Calculated properties

r2SCAN gives a vanadium dopant on an In site in bixbyite indium sesquioxide (Ia-3) (C2-symmetric In site, charge +2) a V displacement from the ideal lattice site of 0.13 Å.
r2SCAN gives V on Al's site in zinc-blende AlAs (F-43m) (neutral, 2 unpaired electrons) a V displacement from the ideal lattice site of 0.01 Å.